Computed values

otherwise clean Si(001)-2×1, reaction I* + H* → HI(g) (recombinative desorption) at neighbouring atoms of two dimers in one row (Si-I and Ge-H), 2.36 nm² cell by r²SCAN+rVV10 (remark: this method missed its lab check on barriers; a state with two lone dangling bonds may have a lower, spin-polarized form; no saddle was found) => activation barrier 2.46 eV
Si(100)-(2×1), with one H on each dimer atom, reaction Si-H* + Cu(acac)2 → Si-Cu(acac)* + Hacac (ligand exchange on a hydrogen-ended surface), 1.18 nm² cell by rev-vdW-DF2//r²SCAN+rVV10 (remark: not checked against measurements; crowded by its periodic images) => activation barrier (from the adsorbed state) 1.09 eV, transition-state energy (relative to the separated reactants) 0.42 eV, reverse barrier (from the adsorbed products) 0.90 eV, overall barrier (largest rise from any state to a later one, desorption included) 1.09 eV
α-cristobalite SiO2(101) with 4.9 single silanols per nm², etch step (*NH)SiF(CH3)2 + HF(g) + NH3(g) → *NH2 + NH3(g) + SiF2(CH3)2(g) (HF breaking the last Si-N back bond, with NH3 as the proton's relay), 1.63 nm² cell by HSE06-D3(BJ)//r²SCAN+rVV10 (remark: r2SCAN+rVV10 missed its lab check on barriers; a higher saddle may lie on the way; a proton is already shared or passed in the adsorbed state) => activation barrier (from the adsorbed state) 0.72 eV, overall barrier (largest rise from any state to a later one, desorption included) 1.13 eV
β-Si3N4(0001) with 6.0 F and 6.0 NH per nm², etch step (*N)SiF3 + HCl(g) → *NH + SiClF3(g) (HCl breaking the last Si-N back bond; once the site has reacted with 2 HF), 1.50 nm² cell by HSE06-D3(BJ)//r²SCAN+rVV10 (remark: r2SCAN+rVV10 missed its lab check on barriers) => activation barrier (from the adsorbed state) 1.40 eV, transition-state energy (relative to the separated reactants) 1.11 eV, reverse barrier (from the adsorbed products) 1.69 eV